Calculated properties

Al(CH3)3* on Al/Ni-terminated NiAl(110) precovered with 8.5 CO/nm², slab cell with a surface area of 0.94 nm²; RPBE//rev-vdW-DF2 (remark: a rough estimate, and no saddle); ΔE_pen of the molecule through the layer, relative to the free gas-phase molecule 3.31 eV
Zn(NH3)(OH)(H2O)3⁺ (aq), five-coordinate TBP, S = 0; ωB97M-V/SMD//B3LYP-D4 with no outer waters; E(HOMO) -10.225 eV; LUMO energy (may be a diffuse state) 0.524 eV; implicit solvation energy -378.4 kJ/mol; dipole moment (origin at the center of mass) 12.76 D
model native oxide of Cu: Cu2O(100), bridging OH coverage 5.6 per nm², reaction C3H9OSi* + H2 → C3H10OSi + H* at a full inhibitor layer of (dimethylamino)trimethylsilane (bound by SiMe3(NMe2) + H* → SiC3H9* + C2H7N; 2.8 per nm²), in-plane cell area 1.43 nm²; rev-vdW-DF2//r2SCAN+rVV10 (remark: r2SCAN+rVV10 missed its lab check on layers' densities and losses; a higher saddle may lie on the way); ΔETS (vs. separated reactants) 0.87 eV; largest local barrier along the path, from an on-path minimum 0.58 eV
gas-phase dissociation RuCpEt(CO)2 → RuEt(CO)2 + Cp; B2GP-PLYP-D3(BJ)//ωB97X-D3(BJ) (remark: not checked against measurements); BDE at 0 K 4.13 eV
Si36N22C28H54 model of a-SiCN:H at 39 at% H, reaction Si-CH3 + NH3 → Si-NH2 + CH4 of one molecule with one Si-CH3 bond, at a typical Si–C linkage of 1.87 Å, target Si bonded to 2 N and 2 C, leaving C to 3 H and 1 Si, with Si–C–X angles of 110°, 111° and 113°; PBE0-D3(BJ) on r2SCAN+rVV10 geometries (remark: the glass is a bond-switching model); computed Eg (Γ point, unreacted cell without the molecule) 5.67 eV; computed Eg (supercell, Γ, pre-reaction complex) 5.62 eV; computed transition-state band gap at Γ 5.40 eV; computed supercell band gap at Γ in the product state 5.66 eV
periclase (MgO), fluorine in an interstitial position, optimal growth conditions for doping, F at -3.34 eV on a chemical-potential scale where the pure element is 0; r2SCAN with HSE06 band edges (remark: a lower state may be missing; not checked against measurements); formation energy in the 0 charge state with the Fermi level at the valence band maximum 5.37 eV; formation energy in the -1 charge state with the Fermi level at the valence band maximum 8.08 eV; midgap formation energy 4.81 eV
wurtzite AlN co-doped with Zn (6.25% of cation sites) and Mo (2.08% of cation sites), cell and ions relaxed to zero stress, single Al44Zn3MoN48 SQS cell; r2SCAN (remark: the same calculation in r2SCAN+rVV10 missed its lab check); thickness coupling coefficient kt² 6.4 %
amorphous Si2N2O with 1.7 NH2, 3.4 OH and 3.4 NH per nm², reaction NH2* + H2O2 → OOH* + NH3 (surface group's replacement), in-plane supercell area 1.18 nm²; rev-vdW-DF2//r2SCAN+rVV10 (remark: not checked against measurements; its edge-sharing tetrahedra may be unusually reactive; one patch of a glass that a learned potential made); energy of reaction between isolated reactants and isolated products -0.46 eV; E_rxn with the gaseous product still adsorbed, relative to the separated reactants -0.86 eV; energy of desorption of the gaseous product 0.40 eV
(Sc, Nb) co-doped CaTiO3 perovskite (1 Sc and 1 Nb on Ti sites per 8 f.u.), most stable configuration found, fully relaxed cell, P1 symmetry; PBEsol (remark: not checked against measurements); min. optical phonon freq. at Γ (40 atoms/cell, no NAC) 56 1/cm; highest Γ-point optical phonon frequency (40-atom cell, without LO-TO splitting) 812 1/cm
amorphous InZnO_x (In/Zn = 1/2), Zn atom (bonded to 4 O; 3.92 Å from the defect) at interstitial H (charge -1; as H on metal; nearest metals Zn at 1.7 Å, Zn at 1.8 Å, In at 2.1 Å, Zn at 3.1 Å and Zn at 3.7 Å); r2SCAN (remark: such values missed their lab check; a learned potential made the glass; usually not the lowest form at this charge); ⁶⁷Zn quadrupolar coupling constant C_Q -11.4 MHz; EFG tensor asymmetry 0.64
2H-AlN, hydrogen in an interstitial position, charge -1, atom: Al with 1 H at 1.74 Å and 4 N at 1.91 to 1.98 Å, 1.7 Å from the defect; r2SCAN ΔSCF (remark: such values missed their lab check, which had only other elements); change in aluminum 2p binding energy from its perfect-crystal value -0.70 eV; initial-state term of ΔEB(Al 2p) (defective minus perfect crystal) -0.62 eV; final-state relaxation contribution to the Al 2p BE shift from the perfect-lattice value -0.08 eV
gas-phase dissociation tBuSH → StBu + H, parent molecule: tert-butanethiol; B2GP-PLYP-D3(BJ)//ωB97X-D3(BJ) (remark: not checked against measurements); BDE at 0 K 3.62 eV